Calculated properties

Compound  Space group  Case  Method  Remark  Result
atomic H adsorbed on Si-terminated NbSi2(10-12) precovered with 13.7 O per nm²  -  1.53 nm² cell  optB88-vdW//rev-vdW-DF2  the same calculation in rev-vdW-DF2 missed its lab check on clean surfaces; the surface itself rearranges; the layer rearranges into a lower form than its reference; may include a further rebuilding of the surface  formation energy relative to H2(g) -0.29 eV; change in adsorption energy relative to the clean surface (positive = weaker binding) 0.13 eV
gaseous MoCl(NCMe)2  -  name: bis(acetonitrile)chloromolybdenum  G0W0@ωB97X-D3(BJ)//ωB97X-D3(BJ)  not checked against measurements  negative of the energy of occupied level 19 relative to vacuum, counted from the highest, degenerate levels grouped 27.9 eV
ferroelectric orthorhombic HfO2  -  complex formed by hafnium-site strontium and oxygen-site fluorine, defect charge 0, S = 1/2, O position (3 × Hf, d_avg = 2.10 Å), ~C1 point symmetry  r²SCAN on HSE06 geometries  this charge is never the stable one; the electron may be partly the host's own  spin population summed over all F atoms 0.00 electrons; spin population summed over all Hf atoms -0.02 electrons; spin population summed over all O atoms 1.00 electrons; spin population summed over all Sr atoms 0.02 electrons
hexagonal La2O3  P-3m1  Ge on La's site next to Si on La's site, charge +1, spin 1/2, about C1 symmetry, nucleus: O with 1 Ge at 1.80 Å and 3 La at 2.51 to 2.72 Å, 1.8 Å from the atom with the most spin, mean of 2 alike  DD-PBE0 on HSE06 geometries  this charge is never the stable one  ¹⁷O A_iso -39.9 MHz; electron–nuclear dipolar coupling constant T for ¹⁷O (A∥ = A_iso + 2T) -16.8 MHz; ¹⁷O nuclear quadrupole coupling e²Qq/h -5.16 MHz; Voronoi atomic spin population ρ 0.098 electrons
Ge  Fd-3m, no. 227  ordered alloy with beryllium at a site fraction x = 1/16 on the germanium sublattice, cell formula Ge15Be, SG F-43m, charge 0, shear plane (111), shear direction [11-2], other σ_ij = 0  PBEsol  -  shear component of the Cauchy stress at an imposed shear strain of 21% 4.55 GPa; shear component of the Cauchy stress at an imposed shear strain of 24.5% 4.78 GPa; shear component of the Cauchy stress at an imposed shear strain of 28% 4.77 GPa; shear component of the Cauchy stress at an imposed shear strain of 31.5% 4.76 GPa; shear component of the Cauchy stress at an imposed shear strain of 33.4% 4.79 GPa; shear component of the Cauchy stress at an imposed shear strain of 35% 4.79 GPa
amorphous In-Ga oxide (In:Ga = 1:1)  -  In atom (bonded to 5 O at 2.03 to 2.32 Å) (the higher in coupling of 2 such), defect-free, quenched sample 7  r2SCAN  such values missed their lab check, which had only other elements; a learned potential made the glass  nuclear quadrupole interaction constant C_Q(¹¹⁵In) 166 MHz; asymmetry parameter η of the electric field gradient tensor 0.23
amorphous In-Ga mixed oxide with a molar In-to-Ga ratio of 3:1  -  O atom (bonded to 2 In and 2 Ga; 2.83 Å from the defect) at interstitial H (charge -1; as H on metal; nearest metals Ga at 1.7 Å, In at 2.3 Å, Ga at 2.9 Å, Ga at 3.2 Å and In at 3.3 Å)  HSE06 on r²SCAN geometries  such values missed their lab check; a learned potential made the glass; usually not the lowest form at this charge  C_Q(¹⁷O) 4.13 MHz
cluster of 2 antimony atoms on a silanized, (101)-oriented α-cristobalite SiO2 substrate with 2.4 trimethylsilyloxy and 2.4 OH groups per square nanometre  -  energetically preferred 3D or upright adsorption geometry  r²SCAN+rVV10  may include a change of the surface itself; an atom lies within the surface  min. d(Sb–Sb), intracluster 2.48 Å; d_min to surface H 3.09 Å; net Bader charge of the cluster 0.08 e; sum of the Hirshfeld spin moments of the cluster atoms 0.0 Bohr magnetons; cluster–substrate binding energy excluding the relaxation of the detached cluster (positive = bound) 0.34 eV
Si2H6 on Si-terminated Mo3Si(110) with 17.7 F atoms per nm² preadsorbed  -  slab area 1.35 × 10⁻¹⁴ cm² per cell  optB88-vdW//rev-vdW-DF2  the same calculation in rev-vdW-DF2 missed its lab check on clean surfaces; the surface itself rearranges; it may split as it lands; an adsorbate has partly split; it binds differently on the clean surface  change in adsorption energy relative to the clean surface (positive = weaker binding) 1.11 eV
GaN(0001) with 75% OH and 25% H2O on the top-layer Ga sites  -  C atom (in C2H5Zn; bonded to 2 H, C and Zn) of the adsorbed product of the step O-H* + ZnEt2 → O-ZnEt* + C2H6, surface concentration Γ = 0.95 nm⁻²  r²SCAN+rVV10  the slab has an unscreened polarization field; the surface is metastable, as it has a lower form; the product may have lower forms  C–H bond length 1.09 Å; bonded C–C distance 1.53 Å; C–Zn bond length 1.95 Å; perpendicular height above the outermost heavy atom of the adsorbate-free substrate 3.0 Å
Pd in place of one Rh atom 2.2 Å below the Rh(111) surface  -  -  BEEF-vdW on rescaled rev-vdW-DF2 geometries  the same calculation in rev-vdW-DF2 missed its lab check on pure metals  E_f(Pd_Rh) with respect to solid Pd and Rh 0.34 eV; seg. energy (ref. like site at depth 4.3 Å, negative favors this site) 0.01 eV
surface reaction CH3NCH* → CH3N* + CH* on θ-phase CuAl2(101) (Al/Cu termination)  -  -  harmonic transition-state theory on optB88-vdW//rev-vdW-DF2  the same calculation in rev-vdW-DF2 missed its lab check on barriers; a lower path, on which other bonds change too, may exist  decadic logarithm of the forward rate coefficient in s⁻¹ at 200 °C -3.4; decadic logarithm of the forward rate coefficient in s⁻¹ at 300 °C -0.6; decadic logarithm of the forward rate coefficient in s⁻¹ at 400 °C 1.5
amorphous In-Ga-Zn oxide (In:Ga:Zn = 1:1:4)  -  O atom (bonded to 1 Ga and 3 Zn; 3.37 Å from the defect) at an O vacancy (charge +2; the missing O was bonded to 1 Ga and 3 Zn; nearest metals Ga at 1.8 Å, Zn at 2.0 Å, Zn at 2.3 Å, Zn at 2.5 Å and Ga at 2.9 Å)  LAK on r²SCAN geometries  such values missed their lab check; a learned potential made the glass  C_Q(¹⁷O) -1.79 MHz
Al1 Ru1  Pm-3m, no. 221  aluminum-site lanthanum  RPBE on r²SCAN geometries  not checked against measurements  solution energy of La relative to bulk La and bulk Al 2.88 eV
Ta(CH3OH)(CH3O)3(NH2) on N-terminated ε-TaN(10-11)  -  -  r²SCAN+rVV10//rev-vdW-DF2  the same calculation in rev-vdW-DF2 missed its lab check  formation energy with Ta(s), CH4(g), H2O(g), NH3(g) and H2(g) as reference species -3.27 eV
Si  Fd-3m  Ta on Si's site at the 30° Shockley partial, Burgers vector 1/6⟨112⟩, line along ⟨110⟩, glide plane (111), core structure: glide set, with its core atoms paired along the line, one defect per 15.4 Å of line  dielectric-dependent r²SCAN hybrid on r²SCAN geometries  the same calculation in r2SCAN missed its lab check  defect–dislocation binding energy at midgap E_F, q = +1 at the core and q = 0 in the bulk, positive for attraction 1.19 eV